Mg1 Se4 Zn3 in P$\bar{4}$3m, #215, tantalum substitutional on magnesium (Ta$_{\mathrm{Mg}}$), alloy with an ordered atomic arrangement
functional: DD-RSH-CAM
0–0 transition energy for electron capture starting from charge state +2: 2.07 eV
relaxation energy for electron capture in charge state +2: 0.32 eV
mean phonon energy ħω for electron capture at q = +2: 24 meV
lower bound on the Huang–Rhys factor S for electron capture in charge state +2: 13.0
classical electron capture barrier for charge state +2: 2.44 eV
luminescence peak if a centre of charge +2 captures an electron radiatively: 1.76 eV

Al1 In1 P2 in P$\bar{4}$m2, #115, potassium substitutional on indium (K$_{\mathrm{In}}$)
functional: r2SCAN with HSE06 band edges
ZPL energy for hole capture by the -2 charge state: 1.27 eV
reorganization energy for hole capture by the q = -2 defect: 0.25 eV
average vibrational quantum for hole capture by a center of charge -2: 23 meV
lower limit on the Huang–Rhys factor for hole capture by a center of charge -2: 10.7
classical energy barrier for hole capture by multiphonon emission at charge -2: 1.04 eV
emission linewidth at 300 K for hole capture by the -2 charge state: 0.28 eV

ZrSiO4 in I41/amd, vanadium (V, which isn't a vacancy) on Zr's site
functional: r2SCAN with HSE06 band edges
remark: this method missed its lab check on levels
0–0 transition energy for electron capture starting from charge state 0: 3.54 eV
relaxation energy for electron capture in charge state 0: 1.21 eV
mean phonon energy ħω for electron capture at q = 0: 66 meV
lower bound on the Huang–Rhys factor S for electron capture in charge state 0: 18.2
classical electron capture barrier for charge state 0: 1.12 eV
luminescence band width at 300 K for capture of an electron by the defect with charge 0: 0.72 eV

ordered inverse spinel Zn$_2$SnO$_4$ in P4$_1$22, #91, barium substitutional on tin (Ba$_{\mathrm{Sn}}$)
functional: r2SCAN with HSE06 band edges
ZPL energy for hole capture by the -2 charge state: 1.96 eV
reorganization energy for hole capture by the q = -2 defect: 0.46 eV
classical energy barrier for hole capture by multiphonon emission at charge -2: 1.20 eV

Al3 Ga1 P4 in P$\bar{4}$3m, #215, rhenium substitutional on aluminum (Re$_{\mathrm{Al}}$), alloy with an ordered atomic arrangement
functional: DD-RSH-CAM
0–0 transition energy for electron capture starting from charge state +1: 1.53 eV
relaxation energy for electron capture in charge state +1: 0.11 eV
luminescence peak if a centre of charge +1 captures an electron radiatively: 1.41 eV
luminescence band width at 300 K for capture of an electron by the defect with charge +1: 0.18 eV

ScAl7N8 in Cm, Pb on Sc's site, an ordered alloy
functional: r2SCAN with HSE06 band edges
remark: a charge may not be stable; this method missed its lab check on levels
ZPL energy for hole capture by the 0 charge state: 3.70 eV
reorganization energy for hole capture by the q = 0 defect: 0.76 eV
average vibrational quantum for hole capture by a center of charge 0: 75 meV
lower limit on the Huang–Rhys factor for hole capture by a center of charge 0: 10.2
classical energy barrier for hole capture by multiphonon emission at charge 0: 2.83 eV
emission linewidth at 300 K for hole capture by the 0 charge state: 0.59 eV

Al2 As1 Sb1 in P$\bar{4}$m2, #115, niobium substitutional on aluminum (Nb$_{\mathrm{Al}}$), alloy with an ordered atomic arrangement
functional: DD-RSH-CAM
0–0 transition energy for electron capture starting from charge state +1: 1.15 eV
relaxation energy for electron capture in charge state +1: 0.14 eV
mean phonon energy ħω for electron capture at q = +1: 31 meV
lower bound on the Huang–Rhys factor S for electron capture in charge state +1: 4.4
classical electron capture barrier for charge state +1: 1.87 eV
luminescence peak if a centre of charge +1 captures an electron radiatively: 1.01 eV

polar orthorhombic HfO$_2$ in Pca2$_1$, #29, cobalt substitutional on hafnium (Co$_{\mathrm{Hf}}$)
functional: r2SCAN with HSE06 band edges
remark: this method missed its lab check on levels
0–0 transition energy for electron capture starting from charge state -1: 3.81 eV
relaxation energy for electron capture in charge state -1: 1.10 eV
mean phonon energy ħω for electron capture at q = -1: 64 meV
lower bound on the Huang–Rhys factor S for electron capture in charge state -1: 17.2
classical electron capture barrier for charge state -1: 1.66 eV
luminescence band width at 300 K for capture of an electron by the defect with charge -1: 0.68 eV

Al1 Ga3 P4 in P$\bar{4}$3m, #215, rhenium substitutional on aluminum (Re$_{\mathrm{Al}}$), alloy with an ordered atomic arrangement
functional: HSE06
0–0 transition energy for electron capture starting from charge state +1: 1.76 eV
relaxation energy for electron capture in charge state +1: 0.10 eV
luminescence peak if a centre of charge +1 captures an electron radiatively: 1.66 eV
luminescence band width at 300 K for capture of an electron by the defect with charge +1: 0.17 eV

Ge4 S3 Se1 in P$\bar{1}$, #2, palladium interstitial defect (Pd$_{\mathrm{i}}$), alloy with an ordered atomic arrangement
functional: r2SCAN+rVV10 with HSE06 band edges
remark: a lower state may be missing; a charge may not be stable
0–0 transition energy for electron capture starting from charge state +1: 1.32 eV
relaxation energy for electron capture in charge state +1: 0.36 eV
luminescence band width at 300 K for capture of an electron by the defect with charge +1: 0.33 eV

2H-MoSe$_2$, lithium substitutional on molybdenum (Li$_{\mathrm{Mo}}$)
functional: HSE06
ZPL energy for hole capture by the -2 charge state: 0.87 eV
reorganization energy for hole capture by the q = -2 defect: 0.05 eV
peak emission energy E$_{em}$ for hole capture at charge -2 (if radiative): 0.82 eV
emission linewidth at 300 K for hole capture by the -2 charge state: 0.12 eV

ferroelectric LiNbO$_3$, vanadium substitutional on niobium
functional: DD-RSH-CAM
remark: this method missed its lab check on levels
ZPL energy for hole capture by the -1 charge state: 3.22 eV
reorganization energy for hole capture by the q = -1 defect: 1.49 eV
average vibrational quantum for hole capture by a center of charge -1: 77 meV
lower limit on the Huang–Rhys factor for hole capture by a center of charge -1: 19.4
classical energy barrier for hole capture by multiphonon emission at charge -1: 0.50 eV
peak emission energy E$_{em}$ for hole capture at charge -1 (if radiative): 1.72 eV